Calculated properties

compound, symmetry, system, theory, remark, result
α-Al2O3, R-3c, "F on O's site next to Zn on Al's site, charge -1, spin 1/2, about C1 symmetry, nucleus: F with 2 Al at 1.75 to 2.10 Å and 1 Zn at 2.06 Å, part of the defect, 2.06 Å from the atom with the most spin", DFT-HSE06, this charge is never the stable one; in a test radical the isotropic part was over 25% off the all-electron value, smallest-magnitude principal value of the ¹⁹F hyperfine tensor 1761 MHz; ¹⁹F hyperfine A-tensor eigenvalue with the second-largest absolute value 1769 MHz; largest-magnitude principal value of the ¹⁹F hyperfine tensor 2229 MHz; core-polarization contribution to the isotropic ¹⁹F hyperfine constant -64.8 MHz
amorphous 2:1:3 indium-gallium-zinc oxide, -, "In atom (bonded to 5 O at 2.05 to 2.49 Å), defect-free, quenched sample 3", HSE06 on r2SCAN geometries, "such values missed their lab check, which had only other elements; a learned potential made the glass", QCC C_Q for In-115 -187 MHz
surface reaction Al(CH3)3(a) → Al(CH3)2(a) + CH3(a) on Al-terminated Al3Ta(110) with Ta preadsorbed at 17.9 atoms nm⁻², -, 1.4 nm² cell, harmonic transition-state theory on RPBE//rev-vdW-DF2, "no saddle, as the path falls straight to the products", "log10 of the reverse rate constant in s⁻¹ at 300 °C, per site at unit coverages 3.2; log10 of the fraction of gas-phase collisions with the surface that lead to reaction at 300 °C 0.0"
Pd2Si, P-62m, "Mg diffusing by the vacancy mechanism, on Pd's site, paired with a vacancy of Pd", RPBE on r2SCAN geometries, not checked against measurements, solute–vacancy binding energy (positive = attractive) 0.03 eV
amorphous Ga-Zn mixed oxide with a molar Ga-to-Zn ratio of 2:1, -, "O atom (bonded to 3 Ga; 3.46 Å from the defect) at interstitial H (charge -1; as a hydroxyl; nearest metals Ga at 2.4 Å, Zn at 2.5 Å, Zn at 2.7 Å, Ga at 3.2 Å and Ga at 3.2 Å)", DFT-r2SCAN, "not checked against measurements; a learned potential made the glass; metals trap two of the electrons; without the cell's charged background, about 0.2 eV higher per unit of positive charge; with the core hole its sign may differ", "initial-state O 1s core-level shift (CLS) from the mean O binding energy in the defect-free film 0.85 eV; O 1s binding energy shift without final-state effects, relative to the same atom in the absence of the defect -0.05 eV"
NiSi, Pnma, "suspended (010)-oriented film, 0.67 nm in thickness,, 4 atomic layers, with 3.5 Cl atoms/nm² adsorbed in an ordered layer on the top face, 300 K, current along [001]", DFT-r2SCAN, not checked against measurements, G_ball/W 2.95 G₀/nm; ballistic conductance per unit cross-sectional area 0.342 ×10¹⁵ S/m²; specific ballistic conductance (G/A) divided by its bulk value 0.681; conductivity relative to bulk at the same constant relaxation time 0.344; fraction of the adsorbate-free film's ballistic conductance along the same lattice direction 0.700
gaseous Sb(NHMe)3, -, name: tris(methylamido)antimony, CCSD(T)//ωB97X-D3(BJ), not checked against measurements, vertical IP 8.14 eV; adiabatic ionization energy (AIE) 7.63 eV
"Si(111), with one F on each top Si atom", -, "etch step ClF(g) → Cl (on the site's own Si) + F (on the site's own Si), with the surface's Si-Si (the named bond) and Si-F parted, and Si-F formed (the first reaction of ClF near the Si-Si back bond of (*Si)3SiF), 1.15 nm² cell", HSE06-D3(BJ)//r2SCAN+rVV10 with a ωB97M-V cluster correction, r2SCAN+rVV10 missed its lab check on barriers; another bond may react more easily, reaction barrier with respect to the adsorbed reactant 0.98 eV; ΔETS (relative to the separated reactants) 0.89 eV; activation barrier in the reverse direction 4.89 eV; overall barrier (largest rise from any state to a later one) 0.98 eV
amorphous Ga-Zn mixed oxide with a molar Ga-to-Zn ratio of 1:1, -, "H atom (neighbours Zn at 1.59 Å (which has 3 O), Zn at 1.79 Å (4 O); nearest O at 2.40 and 2.75 Å) at interstitial H (charge -1; as H on metal; nearest metals Zn at 1.6 Å, Zn at 1.8 Å, Ga at 3.1 Å, Ga at 3.1 Å and Zn at 3.3 Å)", HSE06 on r2SCAN geometries, "such values missed their lab check, which had only other elements; a learned potential made the glass; usually not the lowest form at this charge", ²H quadrupolar coupling constant (C_Q) 0.063 MHz; asymmetry ηQ of the quadrupole coupling tensor 0.50
SiH3SiH2 adsorbate on a tetragonal MoSi2(112) slab with Si termination and a pre-existing Cl adlayer of 8.1 atoms nm⁻², -, 1.24 nm² cell, rev-vdW-DF2, "this method missed its lab check on clean surfaces; the surface itself rearranges; the layer rearranges into a higher form than its reference, and a lower one may exist; the layer has a lower arrangement that the search missed; may include a further rebuilding of the surface", formation energy with SiH4(g) and H2(g) as reference states 0.28 eV; change in adsorption energy relative to the clean surface (positive = weaker binding) 1.19 eV
wurtzite AlN, P63mc, "Ca on Al's site next to a vacancy of Al, net spin 0 μB at charge 0 and 1 μB at charge -1", DD-r2SCAN, a lower electronic state was found; such values missed their lab check, "Eem for electron capture at q = 0 (vertical, if radiative) 3.00 eV; Franck-Condon photoionization energy for electron release from charge -1 5.39 eV; vertical optical emission energy, defect to valence band, charge -1 before capture 1.26 eV; vertical optical transition energy for hole ionization at q = 0 3.65 eV"
Hacac adsorbed on Al/Ru-terminated RuAl(110), -, Hacac: acetylacetone (enol), rev-vdW-DF2, this method missed its lab check, "adsorption energy, with more negative values meaning stronger binding -1.79 eV; formation energy taking CH4(g), H2O(g) and H2(g) as reference states 3.51 eV"
ordered Mg0.125Zn0.875Se, F-43m, "B at the Mg position (B_Mg), an ordered alloy", HSE06 + a hydrogenic model with r2SCAN's band mass, the host's gap may be too narrow; this method missed its lab check, charge-state transition level (+/0) referenced to the VBM 2.47 eV; charge-state transition level (+/0) under the CBM 0.02 eV
cubic BAs, F-43m, "diffusion of interstitial Br, path: the lowest for long-range travel, charge -1", DFT-r2SCAN, a rival form or path lies close; not checked against measurements, "ΔP_min, lowest principal value of the transition-state elastic dipole tensor less the orientational average of the ground-state one (P > 0 for expansion) -14.6 eV; intermediate principal component of the activation elastic dipole, saddle point minus orientation-averaged ground state (positive if it expands the crystal) 6.4 eV; ΔP_max, largest principal elastic dipole of the transition state after subtracting the orientation-averaged ground-state dipole (positive for dilatation of the crystal) 7.5 eV"
C-type Y2O3, -, "Zn at the Y position (Zn_Y), on the Y site with 6 O neighbours at a mean 2.28 Å, net spin 3 μB at charge +2 and 2 μB at charge +1, in a metastable form at charge +1", DFT-HSE06, the same atoms are lower as another defect; the spin is unsure; such values missed their lab check, "effective vibrational quantum ħΩ at charge +2 along the generalized coordinate Q between charge states +2 and +1 22 meV; lattice relaxation energy in charge state +1, starting from the relaxed structure of charge state +2 1.10 eV; Huang-Rhys parameter for charge state +1, from the relaxed geometry of charge state +2 39; effective vibrational quantum ħΩ at charge +1 along the generalized coordinate Q between charge states +2 and +1 23 meV"
amorphous 2:1:2 indium-gallium-zinc oxide, -, "9 O atoms (those within 4 Å of the defect) at an O vacancy (charge 0; the missing O was bonded to 1 In and 3 Zn; nearest metals Zn at 1.5 Å, In at 1.9 Å, Zn at 2.3 Å, Zn at 2.5 Å and Zn at 3.7 Å)", DFT-r2SCAN, not checked against measurements; a learned potential made the glass, "mean O 1s binding energy shift in the initial-state approximation, relative to the same atoms without the defect -0.09 eV"
baddeleyite (ZrO2), -, "N-Nb pair (N_O–Nb_Zr), charge +1, spin 1/2, on the O site with 3 Zr at a mean 2.09 Å, about C1 symmetry, nucleus: Zr with 6 O at 2.06 to 2.25 Å and 1 N at 2.19 Å, 2.19 Å from the atom with the most spin", r2SCAN on HSE06 geometries, not checked against measurements; this charge is never the stable one, ⁹¹Zr quadrupole coupling constant CQ -24.9 MHz
amorphous Al2O3 on amorphous In3GaZn2O8, -, "O atom (bonded to 1 S at 1.61 Å, 1 Al at 1.93 Å and 1 In at 2.35 Å; bonded to the added S; 1.8 Å into the amorphous In3GaZn2O8 from the interface) at an O vacancy with added S (charge +6; 1.1 Å into the amorphous In3GaZn2O8 from the interface) in a stack", PBEsol ΔSCF on HSE06 geometries, atoms' shifts narrowly missed their lab check; one small model of the interface; includes a wider rearrangement of the stack; an unsure alignment; atoms move off their sites; the passivant doesn't stay bonded at the defect, "XPS binding-energy shift of O 1s from the same atom's defect-free value 4.38 eV; O 1s ΔBE, initial-state part (with defect minus without, same atom) 4.52 eV; core-hole screening contribution to the O 1s shift with respect to the same atom in the absence of the defect -0.14 eV"
OH⁻ attack on a Si(GeH3)(OH)2-GeH3 cluster representing SiGe with Si–Ge bond rupture in aqueous medium, -, "4 further explicit waters, etchant at 1 mol/L, associative path", ωB97M-V/SMD//B3LYP-D4, this method missed its lab check; ωB97M-V's barriers for Ge and SiGe are far above those from measured etch rates, electronic part (gas phase) of the Gibbs activation barrier at 25 °C 45.2 kJ/mol; contribution of implicit solvation to the free energy of activation at 25 °C 8.9 kJ/mol; zero-point vibrational energy (ZPVE) contribution to the Gibbs energy of activation at 25 °C -2.9 kJ/mol; thermal enthalpy contribution to the Gibbs free energy of activation at 25 °C -4.2 kJ/mol; -TΔS term in the Gibbs free energy barrier at 25 °C 9.6 kJ/mol
the reaction Al(EtCp)I* → Al(EtCp)* + I* on Al-terminated Ni2Al3(10-11), -, -, harmonic transition-state theory on RPBE//rev-vdW-DF2, -, "log10 of the forward rate constant in s⁻¹ at 200 °C 11.3; log10 of the forward rate constant in s⁻¹ at 300 °C 11.4; log10 of the forward rate constant in s⁻¹ at 400 °C 11.6; log10 of the reverse rate constant in s⁻¹ at 300 °C, per site at unit coverages 3.7"
rutile TiO2 with 1 Zn for Ti and 2 interstitial H in 16 formula units, -, "lowest arrangement found, stress-free, space group P-1, the ideal rutile cell's axes a ≤ b", PBEsol on r2SCAN+rVV10 geometries, not checked against measurements; the rutile cell can't hold a distortion that may lower it, mean Born effective charge Z*aa of O -2.86 e; mean oxygen dynamical effective charge along the b axis -2.92 e; average c-axis Born charge of oxygen -3.52 e; mean Born effective charge Z*aa of H 0.76 e; mean hydrogen dynamical effective charge along the b axis 0.60 e; average c-axis Born charge of hydrogen 0.47 e
LiAl, Fd-3m, interstitial N next to a vacancy of Li, RPBE + defect scattering theory, "not checked against measurements; only metastable, as the same atoms are lower as a pair", dρ_0/dc (c → 0) 127 μΩ cm per at.%
monoclinic HfO2, -, "Nb-vacancy pair (Nb_Hf–Va_O), in its lowest form at each charge", DFT-HSE06, the supercell may bias an open shell's anisotropy; not checked against measurements, "(+1/0) charge transition level above the VBM at -1.5% hydrostatic volume change 3.905 eV; (+1/0) charge transition level above the VBM at +1.5% hydrostatic volume change 3.866 eV; CTL (+1/0) referenced to the valence band edge, -2% in-plane biaxial strain on (001) 4.047 eV; CTL (+1/0) referenced to the valence band edge, +2% in-plane biaxial strain on (001) 3.774 eV; ε(+1/0) − E_VBM under [100] uniaxial stress at -1% strain 3.921 eV; ε(+1/0) − E_VBM under [100] uniaxial stress at +1% strain 3.835 eV"
GaN, -, "interstitial Ta (Ta_i), net spin 1 μB at charge +4 and 0 μB at charge +3, in a metastable form at charge +3", r2SCAN + one-dimensional multiphonon theory with HSE06 coupling, "the same atoms are lower as another defect; other routes probably dominate; such values missed their lab check badly, and real capture can be far faster", "electron trapping cross-section at room temperature, direct multiphonon mechanism, trap charge +4 before capture 3.6e-16 cm²"